LiBaAs in P-6m2, electron carriers by HSE06 + SOC → 300 K Seebeck coefficient when doped to 1e+18 carriers per cubic centimeter -326 μV/K, 300 K Seebeck coefficient when doped to 1e+19 carriers per cubic centimeter -148 μV/K, 300 K Seebeck coefficient when doped to 1e+20 carriers per cubic centimeter -48 μV/K, 300 K Seebeck coefficient when doped to 1e+21 carriers per cubic centimeter -86 μV/K
Nb2PdS5 in C2/m by r²SCAN → E_form -1.03 eV per atom
marcasite lithium superoxide by HSE06 → high-frequency dielectric constant ε∞ 2.74, index of refraction (n) 1.66, refractive index anisotropy (Δn) 0.134, normal-incidence reflectivity from ε∞ 0.061, electronic polarizability 2.35 Å³ per formula unit
BaPt2S3 in P41212, at a temperature of 300 K by r²SCAN → ω at 50% κph accumulation 39 1/cm, ω at 90% κph accumulation 337 1/cm
zinc metaarsenite in P21/c, at a temperature of 300 K by r2SCAN+rVV10 → 3rd-order/2nd-order force ratio in percent for thermal displacements with classical statistics 16, percentage contribution of four-phonon processes to the scattering of heat-carrying phonons 11, coherences' conductivity κC as a percentage of total lattice thermal conductivity 7
BaSr3Zr4O12 in Pm, at a temperature of 300 K by r²SCAN → κL,a 2.8 W/(m·K), κL,b 2.5 W/(m·K), LTC along the c-axis 2.7 W/(m·K)
Ba2Ti7O16 in R-3 by r²SCAN → mean atomic volume 11.1 Å3/atom
6H-perovskite Ba3FeRu2O9, at a temperature of 300 K by r2SCAN+U → ω at 50% κph accumulation 58 1/cm, ω at 90% κph accumulation 178 1/cm